gas-phase dissociation IrCp(N2) → Ir(N2) + Cp | B2GP-PLYP-D3(BJ)//ωB97X-D3(BJ) (remark: not checked against measurements) | BDE(0 K) 3.63 eV
H_i defect in amorphous In-Ga oxide, cation ratio In:Ga = 1:5, charge +1, as a hydroxyl whose O is bonded to Ga at 2.19 Å, In at 2.25 Å, In at 2.31 Å, with the next O 2.19 Å from H | r2SCAN (remark: a learned potential made the glass; this method's wavenumbers just missed their lab check) | harmonic O–H stretch wavenumber 3616 1/cm | R_O-H 0.971 angstrom | net atomic charge of H from Bader analysis 0.56 e
gas-phase dissociative ionization e⁻ + SnMe3(NEt2) → SnMe3 + NEt2⁺ (rearranged) + 2 e⁻ | ωB97M-V//ωB97X-D3(BJ) (remark: not checked against measurements) | thermochemical threshold at 0 K 7.80 eV
substitutional P at the Ru site of the Σ5 (210)[001] symmetric tilt grain boundary in CsCl-type RuAl, one solute atom per 1.19 nm² | r2SCAN (remark: not checked against measurements; the host has moments that may be an artifact) | Rice-Wang change in work of separation per solute atom, solute at its most stable site on either fracture surface (negative if embrittling) -1.20 eV | change in ideal work of separation per area, solute in its most stable free-surface site on either side -0.16 J m-2 | surface segregation energy from a substitutional site in bulk RuAl, solute at its most stable site on either fracture surface (negative if bound) -3.88 eV
amorphous indium gallium zinc oxide with an atomic ratio of In:Ga:Zn = 2:1:3, O atom (bonded to 2 In and 1 Zn; 3.14 Å from the defect) at an O vacancy (charge 0; the missing O was bonded to 2 In and 1 Zn; nearest metals Zn at 1.7 Å, In at 1.9 Å, In at 2.1 Å, In at 3.3 Å and Zn at 3.5 Å) | r2SCAN (remark: not checked against measurements; a learned potential made the glass; it may ionize in a larger cell; with the core hole its sign may differ) | initial-state O 1s binding energy relative to the average for oxygen in the defect-free film -0.22 eV | initial-state chemical shift of the O 1s XPS binding energy from the same atom's defect-free value 0.13 eV
transition state of the gas-phase abstraction Ir(EtCp)(chd) + OH → Ir(cyclo[C(CH2CH2)CHCHCHCH])(chd) + H2O, doublet path; chd: 1,3-cyclohexadiene | ωB97X-D3(BJ) | imag. freq. (abs. value) 1011 1/cm | Hirshfeld partial charge summed over the first reactant's atoms 0.14 e | summed atomic spin populations Σρ_spin of the reactant 1 fragment 0.39
an interstitial N2 molecule in amorphous In-Ga oxide (In:Ga = 3:1), at a site beside a void where it rests at charge 0 as an N2 molecule, with N bonded to no metal, and N bonded to no metal, Fermi level at the conduction band minimum, against N2 gas | r2SCAN (remark: a learned potential made the glass; not checked against measurements; without dispersion; one site in one model) | formation energy in charge state 0 1.19 eV
bare W(100) slab, one impact of a neutral 8 eV He atom, incident along the normal, on a line that passes 0.70 Å from W at the top and 1.57 Å from W 1.5 Å below the top, slab at 0 K, at the moment of the greatest force on the projectile | r2SCAN (remark: not checked against measurements; one trajectory, not a mean) | PE vs. resting slab + distant projectile 5.99 eV
N on O's site in amorphous Ga-Zn oxide (Ga:Zn = 2:1), at an O site originally bonded to Ga at 1.81 Å, Ga at 1.88 Å, Zn at 1.99 Å | r2SCAN (remark: a learned potential made the glass; not checked against measurements, and a related check on crystals missed; the RPA puts such levels lower in energy; one site in one model) | E_CBM - E(+1/-1) 1.04 eV
substrate-free film of 4 cation layers cut parallel to (110) from crystalline SnO2 of the α-PbO2 structure type (Pbcn), indexed on a 4.7 × 5.7 × 5.2 Å cell, bare | one-shot HSE06 on r²SCAN+rVV10 orbitals and geometries (remark: this method missed its lab check; the k-mesh can miss a band edge) | ionization energy from the bulk VBM averaged over both surfaces 8.74 eV
zinc-blende SiC, niobium at the silicon position (NbSi) | DD-RSH-CAM (remark: a further charge may be stable) | most positive thermodynamically stable charge state 1 e | lowest stable charge state 0.00 e
the aqueous cleavage of the B-O bond of B(OH)2-OSi(OH)3 (a cluster model of borosilicate glass) by HF2⁻, 3 further explicit waters, etchant at 1 mol/L, associative path | LC-ωPBE-D3(BJ)/SMD//B3LYP-D4 (remark: this method missed its lab check; the change with temperature is unreliable; a lower path may exist) | log10 of the reaction rate per bond in 1/s from the Eyring equation at 80 °C with 1 M etchant 5.0
Al(CH3)F2 on Rh(111) | rev-vdW-DF2 (remark: this method missed its lab check; some starts fell apart, so it may be short-lived) | adsorption energy (negative values indicate binding) -1.18 eV | E_f (vs. Al(s), CH4(g), HF(g), H2(g)) -3.24 eV
monoclinic HfO2, fluorine interstitial (F_i), net spin 1 μB at charge 0 and 0 μB at charge -1, in a metastable form at charge -1 | r2SCAN (remark: this method missed its lab check) | E(0/-1) - E_VBM 1.01 eV | E_CBM - E(0/-1) 3.58 eV
aqueous [HfF4(H2O)2], octahedral, singlet | B3LYP-D4/C-PCM with no outer waters | shortest Hf–F bond length 1.970 angstrom | maximum Hf–F bond length 1.990 angstrom | Hf–OH₂ distance 2.272 angstrom
BaPtP (P213), r2SCAN structure | PBEsol | specific Sharvin conductance, (001) plane 0.142 ×10¹⁵ S/m² | specific Sharvin conductance, (110) plane 0.143 ×10¹⁵ S/m² | specific Sharvin conductance, (111) plane 0.144 ×10¹⁵ S/m²
the gas-phase dissociative ionization e⁻ + HfCl2(OEt) → HfCl(OEt)⁺ + Cl + 2 e⁻ | PBE0-D3(BJ)//ωB97X-D3(BJ) (remark: not checked against measurements) | thermochemical threshold at 0 K 11.82 eV
AlNi (Pm-3m, cubic), germanium diffusion via vacancies, on Al's site, paired with a vacancy of Al | optB86b-vdW on r²SCAN geometries (remark: the same calculation in r2SCAN missed its lab check; an upper bound) | diffusion activation energy at constant vacancy concentration 1.60 eV
ScAl3 (Pm-3m, cubic), self-supporting film (orientation (110), thickness 1.3 nm), 9 atomic layers, both faces Al-terminated | RPBE on rescaled r²SCAN geometries | N(EF) 0.461 states/(eV atom)
vapor-phase elimination of atomic O from WO2(NH2)2 to give WO(NH2)2 | ωB97M-V//ωB97X-D3(BJ) (remark: not checked against measurements) | BDE(0 K) 7.03 eV
bromine-passivated (2×1) reconstruction of the silicon (001) surface, outside the reaction site, reaction GeH4(g) → GeH3* + H* (dissociative adsorption) at the two atoms of one dimer (bare Si and bare Si), 2.36 nm² cell | rev-vdW-DF2//r²SCAN+rVV10 (remark: not checked against measurements) | adsorption energy prior to reaction, negative for binding -0.57 eV | reaction energy from separated reactants to product -2.24 eV
SiBr2I adsorbed on Si-terminated ZrSi2(021) (axes c < a < b) | r²SCAN+rVV10//rev-vdW-DF2 (remark: the same calculation in rev-vdW-DF2 missed its lab check) | reaction energy of formation from gaseous HBr, SiH4, HI and H2 -3.69 eV
the reaction HCOOH* → CHOH* + O* on Cu(111) | RPBE//rev-vdW-DF2 (remark: not checked against measurements) | reaction energy for separately adsorbed reactants and products 1.96 eV
interstitial oxygen in amorphous indium gallium zinc oxide (In:Ga:Zn = 3:1:1), at a site where it rests at charge 0 as a peroxide ion, with O bonded to Zn at 1.96 Å, In at 2.22 Å, In at 2.26 Å, and O bonded to Ga at 2.03 Å, Zn at 2.05 Å, In at 2.59 Å | HISS (remark: a learned potential made the glass; not checked against measurements, and a related check on crystals missed; one site in one model) | E_CBM - E(0/-2) 1.32 eV | E(0/-2) - E_VBM 1.80 eV